Computed values

LiBa3Sc2InAs2O5 in I-4m2, (105) surface / DFT (r2SCAN) (remark: may be polar) / surface energy σ 0.85 J/m²
lanthanum gallate in P21/m / DFT (r2SCAN) / ρ 5.80 g/cm3 / crystal binding energy relative to isolated atoms 5.98 eV/atom [expt.: LaGaO3 (perovskite, Pnma): density = 7.208 g/cm³ (from unit-cell volume)]
TiWS4 in P312 / r2SCAN+rVV10 / average volume per atom 19.3 Å³/atom
Cu2 Mn1 O8 P2 in P1 / r2SCAN+U / ΔEf -1.98 eV/atom
BaTi(BO3)2 in P-31c / hybrid DFT (HSE06) / HSE06 bulk modulus 107 GPa / shear modulus calculated with the HSE06 hybrid functional 40 GPa / Young's modulus calculated with HSE06 107 GPa
Na3CoO(CO3)2 in P-1 / r2SCAN+U / largest atom-resolved magnetic moment 2.64 μ_B / magnetization 0.00 T / energy of the lowest non-ferromagnetic order relative to the ferromagnetic state -5 meV per magnetic atom
Re3Co in Pm-3n / DFT (PBEsol) / ΔEf 0.10 eV/atom
Rb2ThIrO6 (rubidium thorium iridium oxide) in P63mc / DFT (r2SCAN) / theoretical bandgap 0.90 eV
Cd2 Mg12 Ni3 O21 Zn4 in P-3m1 / r2SCAN+U / ΔEf -2.33 eV/atom
AlGeBi in I4/mmm / r2SCAN+rVV10 / net magnetization 0.00 μB per atom
Co2Pd3Zn4 intermetallic in I4/mmm / DFT (r2SCAN) / incompressibility 160 GPa
C2 Nb1 Se2 V2 in P-3m1, (0001) surface / DFT (r2SCAN) / surface energy σ 0.05 J/m²
O3 Se2 Te2 in P1 / r2SCAN+rVV10 / ρ 5.55 g/cm3 / energy relative to the most stable decomposition products 29 meV atom⁻¹ / crystal binding energy relative to isolated atoms 3.40 eV/atom
SrCu6O8 in Fm-3m / DFT (r2SCAN) / ρ 4.96 g/cm3 / energy relative to the most stable decomposition products 155 meV atom⁻¹ / crystal binding energy relative to isolated atoms 4.13 eV/atom / electronic DOS g(EF) 0.33 per eV per atom
Zr4O in Cmce / DFT (r2SCAN) / incompressibility 124 GPa
indium phosphide / r2SCAN+rVV10 / shear modulus G 34 GPa / E-modulus 88 GPa [expt.: shear modulus = 34 GPa, Young's modulus = 92 GPa (zincblende, single crystal, 300 K, any direction within (111) plane, derived from measured elastic constants, ultrasound velocity)]